Simulation summary

Compound & Space group & System & Functional & Remark & Result & experimental value \\
\hline
Ti2Sn & P63/mmc & Sb substituting for Sn, 1 in 12 & HSE06 hybrid DFT & doubtful: the average over energy may be far from the value at the Fermi level itself, and can even change the other way & electronic DOS in a window of about ±0.4 eV centered on the Fermi energy 0.559 states/eV per atom & - \\
Ru3Ga2Al & - & (010) film, about 13 Å thick ({110} on the underlying cubic axes), with In for the outermost Ga & WC & - & computed bandgap 0.00 eV & - \\
Ir$_{3}$Cu & C2/m, No. 12 & - & r2SCAN meta-GGA & - & unit-cell parameter a 8.833 Å; lattice parameter b 2.711 Å; cell length c 4.637 Å & - \\
CaC$_{2}$N$_{2}$S$_{2}$ & C2/c, No. 15 & Y substitutional on Ca, 12.5% Y & DD-PBE0 & - & computed largest energy gap near the Fermi level 3.826 eV; computed HOMO-LUMO gap 1.466 eV; total magnetic moment per cell 1 μ_B; highest spin moment of any atom 0.197 μ_B & - \\
Mo$_{2}$Ru$_{5}$(11-20) surface & R-3m, No. 166 & 5.4 Å film & r2SCAN meta-GGA & - & workfunction 4.40 eV & - \\
BeCd$_{3}$S$_{4}$ & I-42m, No. 121 & - & DSH & - & computed largest energy gap near the Fermi level 3.196 eV; computed HOMO-LUMO gap 3.196 eV & - \\
Ti$_{2}$Rh & Cmcm, No. 63 & - & DFT (PBEsol) & - & electronic DOS in a window of about ±0.4 eV centered on the Fermi energy 0.929 states/eV per atom & - \\
CdTe (cadmium telluride) & P4$_{2}$/mnm, No. 136 & (101)-oriented surface, 11.9 Å film & r2SCAN meta-GGA & - & computed bandgap 1.87 eV & bulk CdTe (phase not stated): band gap = 1.5 eV (rounded value) \\
WRh$_{6}$Sn & P4/mmm, No. 123 & neutral W vacancy, 32-atom cell & rev-vdW-DF2 & - & electronic DOS in a window of about ±0.4 eV centered on the Fermi energy 0.898 states/eV per atom & - \\
NbWMo$_{2}$Se$_{8}$ & Cm, No. 8 & - & rVV10 & - & electronic DOS in a window of about ±0.4 eV centered on the Fermi energy 0.369 states/eV per atom & - \\
FePdNi(100) surface & I4mm, No. 107 & 6.5 Å film & PBEsol+SOC & - & electronic DOS in a window of about ±0.2 eV centered on the Fermi energy 0.986 states/eV per atom; highest spin moment of any atom 3.021 μ_B; maximum absolute site-resolved orbital moment m$_{orb}$ 0.078 μ_B & - \\
Fe$_{2}$PtB$_{2}$ & P4/mbm, No. 127 & - & WC & - & total magnetic moment per atom 0.83 Bohr magnetons per atom & - \\
Ti$_{4}$FeNi & Cmmm, No. 65 & - & EAM (force field) & - & Voigt–Reuss–Hill shear modulus 37.53 GPa; isotropic Young's modulus in the Voigt–Reuss–Hill (VRH) scheme 102.2 GPa; Poisson's ratio from the Hill-averaged bulk and shear moduli 0.361; v$_{L}$ (polycrystal) 5.578 km/s; shear sound speed (polycrystalline) 2.599 km/s; Debye temperature from elastic wave velocities 351.4 K & - \\
Ag$_{2}$BiSbSe$_{4}$ & Imma, No. 74 & As substitutional on Se (next to 3 Ag, 1 Bi and 2 Sb), 1 in 16 & HSE06 hybrid DFT & - & computed largest energy gap near the Fermi level 0.421 eV; computed HOMO-LUMO gap 0.000 eV & - \\
CrGeO$_{4}$(110) surface & I4$_{1}$md, No. 109 & 8.8 Å film & r2SCAN+rVV10 & - & workfunction 7.08 eV & - \\
BaZnBiSb(100) surface & I4/mmm, No. 139 & 9.1 Å film & HSE06 hybrid DFT & - & computed bandgap 0.00 eV & - \\